crystal & system & theory & remark & reverse barrier height, Eb,rev, from products at infinite separation on the surface [eV] & Ea,app (from the gas-phase reactant) [eV] \\
\hline
SiH4* dissociation to SiH3* + H* on N(CH3)2/Mo(110) with 2.7 N(CH3)2 species/nm² & 1.12 nm² cell & optB88-vdW//rev-vdW-DF2 & the same calculation in rev-vdW-DF2 missed its lab check on clean surfaces' barriers & 0.43 & -2.34 \\